Calculated properties

compound & symmetry & functional & result \\
\hline
Ca-Ni-Pd-Ga compound Ca$_{2}$NiPd$_{3}$Ga$_{4}$ & P$\bar{4}$m2 & r2SCAN & states at the Fermi level per eV per atom of its element (Ca 3d) 0.45; states at the Fermi level per eV per atom of its element (Ni 3d) 0.75; states at the Fermi level per eV per atom of its element (Pd 4d) 0.29; states at the Fermi level per eV per atom of its element (Ga 4s) 0.069; states at the Fermi level per eV per atom of its element (Ga 4p) 0.62 \\
silver titanium vanadium oxide (AgTiVO$_{5}$) & C2/c & r2SCAN & electron density of states mass 1.2 m_e; effective density of conduction states at 300 K 3.1e+19 per cm³; distance to the next conduction band 0.35 eV; hole mass 5.6 m_e; hole density of states mass 13 m_e; effective density of valence states at 300 K 1.1e+21 per cm³ \\
Pa2PuS6 & C2/m & r2SCAN+rVV10 & plasma frequency 0.41 eV; rms Fermi velocity 0.50 ×10⁵ m/s; resistivity times mean free path 156 ×10⁻¹⁶ Ω m²; lowest plasma frequency 0.13 eV; highest plasma frequency 0.60 eV; resistivity times mean free path along best axis 75.6 ×10⁻¹⁶ Ω m² \\
Zr6Cu16Al7 & Fm-3m & r2SCAN & nearest neighbours (Cu–Al) 2.42 Å; nearest neighbours (Zr–Cu) 2.88 Å \\
sodium barium bromide (Na$_{6}$BaBr$_{8}$) & Fm$\bar{3}$m & r2SCAN+rVV10 & energy above hull 66 meV/atom; cohesive energy 3.28 eV/atom; density 3.52 g/cm³ \\
MnCr2Se3S & Cm & r2SCAN & mean Bader charge (Mn) 1.20 e; mean Bader charge (Cr) 1.29 e; mean Bader charge (Se) -0.92 e; mean Bader charge (S) -1.02 e \\
terbium iron nitride (Tb$_{2}$Fe$_{17}$N$_{3}$) & R$\bar{3}$m & r2SCAN & energy of formation -0.27 eV per atom \\
strontium phosphide (Sr$_{3}$P$_{2}$) & I$\bar{4}$2d & r2SCAN+rVV10 & electron density of states mass 0.28 m_e; effective density of conduction states at 300 K 3.8e+18 per cm³; distance to the next conduction band 0.59 eV; hole mass 0.95 m_e; hole density of states mass 1.4 m_e; effective density of valence states at 300 K 4.4e+19 per cm³ \\